HSE06 on r2SCAN geometries predicts that a Zn atom (bonded to 4 O; 3.91 Å from the defect) at an O vacancy holding one H (charge -1; as H on metal; the missing O was bonded to 1 In, 1 Ga and 2 Zn; nearest metals Zn at 1.8 Å, In at 2.0 Å, Ga at 2.2 Å, Zn at 2.3 Å and In at 3.4 Å) in amorphous InGaZnO4 cooled from the melt at 270 K/ps (remark: such values missed their lab check; a learned potential made the glass; it may ionize in a larger cell; metals trap two of the electrons, and in HSE06 such forms are almost never as stable as charge +1; includes a lasting rearrangement of the glass) has a quadrupole coupling C_Q of ⁶⁷Zn of 14.9 MHz.